{"compound": "surface reaction CH2CO_ads → CH2_ads + CO_ads over Ru(10-15)", "method": "rev-vdW-DF2", "remark": "the saddle is mainly another motion than the bond's breaking", "TS bond distance of the cleaving C–C bond [Å]": 1.49, "abs(ν_imag) at the TS, rigid slab [cm-1]": 101, "transition-state net Bader charge of the adsorbate [e]": -0.42, "ZPE difference between transition state and initial state [eV]": -0.04}